DFT results

Crystal & Symmetry & Method & Result \\
\hline
ScZr$_{2}$NbO (scandium zirconium niobium oxide) & P4/mmm & r²SCAN & small-sphere absorption in water over the 400–700 nm range 16 μm²/μm³; small-sphere absorption in water over the 700–1350 nm range 4.5 μm²/μm³ \\
Hg$_{2}$Cd$_{2}$ZnSe$_{5}$ (mercury cadmium zinc selenide) & I$\bar{4}$m2 & r²SCAN+SOC & Δ$_{SO}$ 0.27 eV; magnitude of the valence-band spin splitting 0.00 meV; α (VB spin splitting) 0.22 eV Å; CB spin splitting 0.00 meV; CB spin-splitting coefficient α 0.05 eV Å \\
RhPdAgIn intermetallic & F$\bar{4}$3m & r²SCAN & reflectance (λ = 450 nm) 52 %; reflectance (λ = 550 nm) 54 %; reflectance (λ = 633 nm) 56 %; reflectance (λ = 650 nm) 56 % \\
V$_{6}$FeCo intermetallic & Pm$\bar{3}$ & r²SCAN & imaginary part of the interband dielectric function at 0.5 eV 95; imaginary part of the interband dielectric function at 0.75 eV 88; imaginary part of the interband dielectric function at 1 eV 69; imaginary part of the interband dielectric function at 1.25 eV 65; imaginary part of the interband dielectric function at 1.5 eV 60; imaginary part of the interband dielectric function at 2 eV 39 \\